DFT results

Crystal	Space group	System	Method	Density of states within about 0.2 eV of the Fermi energy [states/eV per atom]
cubic HfAuCu4	F-43m	under biaxial strain of +1% in the (001) plane	mBEEF	0.489